Computed values

When P3 Pa1 Sr2 (Immm, no. 71) is calculated with r2SCAN, the ε_inf is 10.71.
When ScNb3O6 (P63/mcm) is calculated with r2SCANh, of the electrons alone, at long wavelengths, the optical anisotropy Δn is 1.179 and the real part of the refractive index is 2.995.
When Cd (Fm-3m) is calculated with r2SCAN, the formation energy is 0.0 eV atom⁻¹. Measurements on Cd (α) find a formation enthalpy of -0.14 kcal/mol (298 K, relative to γ-Cd).
When Ba1 Br4 Zn1 (Pnna, no. 52) is calculated with r2SCAN, the formation energy is -1.8 eV atom⁻¹.
When K1 O6 Sb2 Ta1 (Pmm2, no. 25) is calculated with r2SCAN, the cell volume per atom is 17 Å^3/atom.
When hexagonal VB2 (spin-orbit: if heavy) is calculated with r2SCAN, the Allen-Dynes logarithmic average frequency ω_ln (r2SCAN, any SOC correction included) is 43.9 meV and the λ⟨ω²⟩ (r2SCAN, with any SOC correction) is 903 meV².
When Be1 Te2 Zn1 (Pmc2_1, no. 26) (temperature: 300) is calculated with Boltzmann equation in PET-MAD, on a structure that the potential relaxed and DFT didn't, the wave-like tunneling fraction of κ_L at 300 K from the Boltzmann transport equation with a machine learning potential is 0.25 %, the 4-phonon scattering normalised by total scattering for heat-transporting modes at 300 K (phonon Boltzmann equation, MLFF) is 8.9 %, the phonon mean free path at 50% cumulative lattice thermal conductivity at 300 K (BTE, machine-learning potential) is 219.0 nm, the a-axis lattice thermal conductivity at 300 K (BTE, machine-learned potential) is 19.75 W m-1 K-1, the BTE-calculated LTC along the b axis at 300 K using a machine-learning force field (MLFF) is 16.50 W m-1 K-1 and the c-axis phonon thermal conductivity κ_ph at T = 300 K (Boltzmann transport equation, MLFF) is 16.65 W m-1 K-1.
When Hf2ZrN4 (Cmcm) is calculated with phonons at Γ and the response to a field (r2SCAN), the DC dielectric constant specified in the AMSET settings is 59.2 and the effective polar optical phonon energy is 60 meV.
When Li6WNiAs4 (I222) is calculated with r2SCAN+rVV10, the shear modulus μ is 35 GPa and the elastic modulus (E) is 85 GPa.
We ran HSE06 on In3Ir5S12 (Imma) and found that its calculated E_g is 1.4 eV.
We ran r2SCAN+rVV10 on Au3 K1 Si2 Sn1 Te6 (R3, no. 146) and found that its density is 6.24 g cm⁻³, its E_compound − E_competing phases is 90 meV per atom and its cohesive energy per atom is 3.30 eV atom⁻¹.
We ran r2SCAN+rVV10 on Ga4 K1 O8 Rb3 (P2_12_12_1, no. 19) and found that its cell volume per atom is 16 Å^3/atom.